## near-interface Si dangling bond with two O and one Si back-bonds at SiO2 on Si(001) (model 2), 0.9 Å into the amorphous SiO2 from interface 1, total charge 0, reaction: Si• + NH3 → Si-NH2 + H
RPBE results
remark: one path at one site in one model; the bonds that change differ from those named; the released atom ends up bonded, not free; not checked against measurements
transition-state energy relative to the isolated neutral dangling bond and gas-phase NH3: 1.12 eV